Within r2SCAN, a normal As-As bond close to the interface between Al2O3 and the As-terminated In0.5Ga0.5As(001) surface (1.2 Å into the In0.5Ga0.5As from interface 1, the upper As-terminated (001) face of In0.5Ga0.5As against Al2O3, at a site bonded to 1 As + 1 Ga + 1 In, Fermi level at the VBM of In0.5Ga0.5As) (remark: one site in one model; not checked against measurements) is found to have a ΔE_f for charge +1 relative to the neutral site as built of 0.34 eV and a ΔE_f for charge 0 relative to the neutral site as built of 0.00 eV.